Computed values

r2SCAN+rVV10//rev-vdW-DF2 predicts that MoO₂Cl₂* + Si* → MoO₂Cl* + SiCl* on Mo(110) (16.9 Si/nm² precoverage) (supercell area of 1.12 nm²) (remark: this method puts whole depositions too far uphill; the surface itself rearranges; the layer rearranges into a higher form than its reference, and a lower one may exist; a ligand has nearly left the adsorbed molecule) has a reaction energy (each species adsorbed separately) of -0.75 eV.
r2SCAN+rVV10//rev-vdW-DF2 gives the reaction Ru(dmbd)* → Ru(CH3C(CH2)C(CH2)CH2)* + H* on Ru(10-15) (dmbd: 2,3-dimethylbutadiene) (remark: this method puts whole depositions too far uphill) a reaction energy (each species adsorbed separately) of -0.65 eV.